## PbHfO$_2$S (P4/mmm, tetragonal), pressure: 12 GPa
DFT (PBE) results
volume: 16.2 Å³ per atom

## ZrSi4C4Sn (Imm2)
DFT (PBE) results
volume: 13.3 Å³ per atom

## D03 Fe$_3$Si
DFT (PBEsol) results
mean Fermi velocity: 2.210 10⁵ m/s
largest spin moment on one atom: 2.447 μB
observed: ordered moment = 2.2 μB (D0_3 (AlFe3 type), for Fe, 0 K, C site)

## FeNi7 (Cmmm)
DFT (PBEsol) results
density of states within about 0.2 eV of the Fermi level: 1.262 states/eV per atom
spin polarisation near the Fermi level: -72.75 %
largest spin moment on one atom: 2.741 μB

## AgAuCuSn (P3m1, trigonal)
r2SCAN meta-GGA results
volume: 19.7 Å³ per atom

## Ti3Co3GeSi2 (P-6)
SevenNet-0 (machine-learned potential) results
elastic constant C44: 66.68 GPa

## Hf2GeNbO8 (Amm2), on the lattice of Hf2ZrNbO8
PW91 results
density of states within about 0.4 eV of the Fermi level: 0.108 states/eV per atom

## rock-salt LaTe
DFT (PBEsol) results
elastic constant C44: 6.68 GPa
Poisson's ratio (Hill average): 0.341